Calculated properties

DFT (PBEsol) run on Rh8Al in I4/mmm, neutral vacant rhodium site (next to 1 Al and 11 Rh), 27-atom supercell, Rh-rich conditions finished: defect formation energy = 2.14 eV
DFT (r2SCAN) run on RbMnSe2 in I-4m2, (100)-oriented surface, 5.9 Å thick film (remark: doubtful) finished: density of states N(E) averaged over approximately EF ± 0.2 eV = 0.282 states/eV per atom
MACE-MPA-0 (machine-learned potential) run on BaCaCu2Si2 in P-3m1, Bi substituting for Si, 1 in 8 finished: energy of substitution = -0.35 eV
DFT (r2SCAN) run on Cu3Au-type Ni3Sn, (111)-oriented surface, 4.2 Å thick film finished: average nearest-neighbor distance ⟨dNN⟩ = 2.470 Å, z_max − z_min of the slab's atomic positions = 2.628 Å, shortest interatomic contact = 2.414 Å
DFT (r2SCAN) run on Pd3AuP8 in R-3, sulfur-for-phosphorus substitution (next to 1 P and 3 Pd), doped with 3.12% sulfur finished: density of states N(E) averaged over approximately EF ± 0.4 eV = 0.362 states/eV per atom
PET-OMat-S (machine-learned potential) run on FeOs3In12 in Amm2 finished: formation energy = 0.03 eV atom⁻¹
hybrid DFT (HSE06) run on FeMn2S4 in Cm, neutral Mn vacancy (4-fold site), 28-atom cell finished: density of states N(E) averaged over approximately EF ± 0.4 eV = 0.160 states/eV per atom, spin polarisation in the vicinity of the Fermi level = 21.03 %, M_tot per cell = 1.963 Bohr magnetons, largest atomic spin magnetic moment = 4.166 Bohr magnetons
DFT (PBEsol) run on MnFe2CoNi2 in P4mm, (110)-oriented surface, 3.5 Å thick film finished: magnetic moment = 2.11 μB/atom
HSE06+D3 run on Mo2SeS3 in Pm, atomically thin sheet, 3-layer-thick film (remark: doubtful) finished: electron affinity χ = 4.85 eV
MACE-MPA-0 (machine-learned potential) run on Ga2Al2P3As in Cmm2, neutral P-on-As antisite, 32-atom cell, from the pure elements finished: defect formation energy = -0.27 eV
hybrid DFT (HSE06) run on CdHgSeTe in Pmc21, (110)-oriented surface, 7.7 Å thick film finished: calculated band-gap energy = 1.72 eV
hybrid DFT (HSE06) run on CaMgO6 in C2 finished: calculated band-gap energy = 5.23 eV
HSE12s+SOC run on LaRhSi in P213, (001)-oriented surface, 6.3 Å thick film finished: calculated band-gap energy = 0.00 eV [experimental value: bulk LaRhSi (cubic, P213): band gap = 0 eV (a metal, no gap)]
optB88-vdW run on V15SiAl8C8 in P3m1 finished: density of states N(E) averaged over approximately EF ± 0.4 eV = 0.562 states/eV per atom
DFT (PBEsol) run on GdCuAl4Ge2 in C2/m finished: density of states N(E) averaged over approximately EF ± 0.4 eV = 0.529 states/eV per atom, spin polarisation in the vicinity of the Fermi level = -61.77 %, largest atomic spin magnetic moment = 6.952 Bohr magnetons
DFT (r2SCAN) run on Au8Ge in I4/mmm finished: density of states N(E) averaged over approximately EF ± 0.4 eV = 0.319 states/eV per atom
r2SCAN+D3(BJ)-ATM+SOC run on KCuBi2S4 in P21, calcium-for-potassium substitution, 1 in every 4 substituted (remark: doubtful: it includes the strain energy of another functional's geometry) finished: energy of substitution = -1.17 eV
hybrid DFT (HSE06) run on Cs2KIrF6 in Fm-3m, (110) surface, 12.8 Å film finished: calculated band-gap energy = 3.53 eV
PET-MAD-S 1.6 (machine-learned potential) run on CaRhAsF in P4/nmm, (101)-oriented surface, 10.8 Å thick film finished: surface energy σ = 0.87 J m-2
DFT (LDA) run on In3Se in R-3m finished: density of states N(E) averaged over approximately EF ± 0.4 eV = 0.404 states/eV per atom
HSE12s run on YRe4Si2 in P42/mnm, (001)-oriented surface, 4.1 Å thick film finished: calculated band-gap energy = 0.00 eV
CAM-B3LYP run on tetragonal Pb3O4 finished: calculated widest band gap in the vicinity of the Fermi level = 5.222 eV, calculated HOMO-LUMO gap = 5.222 eV [experimental value: band gap = 2.1 eV (diffuse reflectance spectroscopy)]
PET-OMat-S (machine-learned potential) run on Fe5Pt2PdNi2 in P4/mmm finished: C44 = 117.3 GPa, ν (Hill average) = 0.278, isotropic aggregate VP = 5.103 km/s, polycrystalline shear wave velocity = 2.831 km/s, ΘD (elastic) = 402.4 K
DD-RSH-CAM run on MnPd2O6 in P-31m finished: calculated widest band gap in the vicinity of the Fermi level = 3.067 eV, calculated HOMO-LUMO gap = 3.067 eV, largest atomic spin magnetic moment = 3.080 Bohr magnetons